DFT results

| Crystal | Space group | Case | Functional | Work function φ [eV] |
|---|---|---|---|---|
| antiperovskite Y3TlC | - | (210)-oriented surface | r²SCAN | 2.98 |
| LaAgIn5 | P4/mmm | (001)-oriented surface | r2SCAN+rVV10 | 4.06 |